First-principles data

CaZr4Zn5 [P4/mmm], (101) surface, 9.9 Å film | PBEsol | density of states within about 0.2 eV of the Fermi energy: 0.947 states/eV per atom
ordered MgHf0.5Zr0.5Rh2 [P4/mmm, no. 123], neutral vacant rhodium site (Va_Rh), periodic cell with 32 atoms | HSE06 | density of states within about 0.4 eV of the Fermi energy: 0.296 states/eV per atom
La2Pd4Al3Si [P-4m2, no. 115], palladium-site platinum (Pt_Pd) (site 2 of 3), 1 out of 16 | PBEsol | substitutional energy: -0.51 eV
InSnVBr6 [P312, no. 149], indium-site cadmium (Cd_In), 1 out of 6 | r2SCAN | cell length a: 7.151 Å | unit cell dimension c: 6.625 Å | average bond length at the dopant site (6 nearest neighbors): 2.870 Å | relative change in mean atomic volume: -3.612 %
ZrCo2P2, (100)-cut slab, around 7 Å in thickness, indices relative to the ordered structure's axes | HSE06 (remark: doubtful) | workfunction: 4.36 eV
MgRhIn2 [Cmcm] | r2SCAN | heat of formation: -0.40 eV/atom
ordered Ge0.25Si0.75 [P3m1, no. 156], silicon-site tin (Sn_Si) (site 3 of 6), 1 out of 24 | PET-OMat-S (machine-learned potential) | substitutional energy: 0.55 eV
Ge3Sn2C3 [Fmm2] | PBEsol | volume per atom: 16.3 Å³/atom
InGa3P2As2 [Cm] | GFN1-xTB (tight binding) | volume per atom: 23.6 Å³/atom
Na2YInI6 [R3, no. 146], neutral vacant sodium site (Va_Na) (site 1 of 2), periodic cell with 30 atoms | HSE06 | avg. 1NN radial relaxation around the defect (+ outward, − inward): 0.100 Å | greatest distance moved by any host atom: 0.379 Å
MoSSe, selenium-site antimony (Sb_Se) in a sheet, 1 out of 12 | r2SCAN+D3(BJ)-ATM | computed largest spacing between adjacent energy levels near the Fermi level: 1.086 eV | computed energy gap between occupied and unoccupied states: 0.253 eV
rutile TiO2 [P42/mnm], Y substituting for Ti, 1 in 8 | HSE06 (remark: doubtful: a missing or small moment may come from starting with too little spin, or none) | computed largest spacing between adjacent energy levels near the Fermi level: 3.431 eV | computed energy gap between occupied and unoccupied states: 0.000 eV [observed: undoped TiO2 (rutile, P42/mnm): band gap 3.0 eV (direct)]
IrPt7 [Fm-3m, no. 225], neutral vacant platinum site (Va_Pt) (next to 2 Ir and 10 Pt), Ir-rich limit, 32-atom supercell | rMS-RPBEl (remark: doubtful: it includes the strain energy of another functional's geometry) | energy of formation: 1.15 eV
MnFeB2 [Amm2], (010) surface, 5.8 Å film | PBEsol | net magnetic moment μ: 0.89 Bohr magnetons per atom
Tl2HgSiSe4 [I-42m, no. 121], neutral vacant mercury site (Va_Hg), 32-atom supercell, referenced to the pure elements | BEEF-vdW (remark: doubtful: it includes the strain energy of another functional's geometry) | energy of formation: 1.55 eV
Pd7Ni5, (100) film, about 11 Å thick, with Au for the outermost Ni | BEEF-vdW | density of states within about 0.2 eV of the Fermi energy: 1.419 states/eV per atom | spin polarization P close to the Fermi level: -69.34 % | maximum local spin moment: 0.851 μB
Ba3Au2Zn2As4 [P-3m1, no. 164], gold-site cobalt (Co_Au), 1 out of 6 | SOGGA (remark: doubtful: it includes the strain energy of another functional's geometry) | substitutional energy: 1.32 eV
TaWS2Te2 [P-6m2, no. 187] | HSE06+D3(BJ) | B_0: 63 GPa
MnPt4PdAs [P4/mmm, no. 123], neutral platinum antisite on the palladium site (Pt_Pd), periodic cell with 28 atoms | PBEsol+DMFT | largest lasting magnetic moment of any d shell in the paramagnetic regime: 4.140 μB | maximum short-time (τ = 0) d-shell moment: 4.219 μB
ordered Al0.375In0.125Ga0.5P0.75Sb0.25 [Pm, no. 6] | PBEsol | heat of formation: -0.31 eV/atom
Ni3Pb2S2 [R-3m], Zn substituting for Ni, 1 in 12 | r2SCAN | cell length a: 5.676 Å | unit cell dimension c: 13.67 Å | average bond length at the dopant site (2 nearest neighbors): 2.241 Å | relative change in mean atomic volume: 1.907 %
TiTaB3 [Cmcm, no. 63] | r2SCAN | heat of formation: -1.01 eV/atom
cesium hexachloroselenate (Cs2SeCl6) [Fm-3m, no. 225], neutral interstitial selenium (Se_i), periodic cell with 36 atoms | vdW-DF2 (remark: doubtful) | total spin moment m_s of the cell: 0.249 μB | maximum local spin moment: 0.041 μB
TiCoPtAl [I-4m2, no. 119], titanium-site tantalum (Ta_Ti), 1 out of 8 | r2SCAN+SOC (remark: doubtful: the average over energy may be far from the value at the Fermi level itself, and can even change the other way) | density of states within about 0.4 eV of the Fermi energy: 0.669 states/eV per atom